Crystal & Symmetry & Theory & Remark & Formation energy [eV/atom] \\
\hline
intermetallic HfNb$_{3}$Co$_{8}$Al$_{4}$ & Pm-3m, cubic & r²SCAN & doubtful: it includes the strain energy of another functional's geometry & -0.51 \\
Sc5PSe4 & I4/m & SevenNet-l3i5 (machine-learned potential) & - & -1.68 \\